Calculated properties

Within HSE06, Na incorporated on the Au sublattice in A15 V₃Au (substitution level 1/8) is found to have a density of states within about 0.4 eV of the Fermi level of 0.830 states/eV per atom.
Ni incorporated on the Au sublattice (12-fold site) in Au₆Ag (P4/mmm, tetragonal) (substitution level 1/24) was studied in PBEsol, where its density of states within about 0.4 eV of the Fermi level equals 0.380 states/eV per atom.
Fe incorporated on the Cu sublattice (site 1 of 2) in Ag₃Cu₄ (R3, rhombohedral) (substitution level 1/16) was studied in PBEsol, where its density of states within about 0.4 eV of the Fermi level equals 0.357 states/eV per atom, its spin polarisation near the Fermi level equals -19.46 %, its net spin moment of the cell equals 2.895 μB and its largest spin moment on one atom equals 2.889 μB.
HfTe₂ (hafnium(IV) telluride) (C2/m, monoclinic) was studied in LDA, where its density of states within about 0.4 eV of the Fermi level equals 0.271 states/eV per atom.
IrPtSi (F4̄3m, cubic) was studied in rev-vdW-DF2, where its density of states within about 0.4 eV of the Fermi level equals 0.323 states/eV per atom.
Within TPSS, BaLaSiGe (Cmc2₁, orthorhombic) is found to have a density of states within about 0.4 eV of the Fermi level of 0.677 states/eV per atom.
Within LDA, a neutral vacancy on the Ga sublattice in YGa₃ (Pm3̄m, cubic) (periodic cell with 32 atoms) (remark: doubtful) is found to have a density of states within about 0.4 eV of the Fermi level of 0.403 states/eV per atom.
A neutral vacancy on the As sublattice in CaPtAs (P6̄m2, hexagonal) (periodic cell with 24 atoms) was studied in PBEsol (remark: doubtful), where its density of states within about 0.4 eV of the Fermi level equals 0.482 states/eV per atom.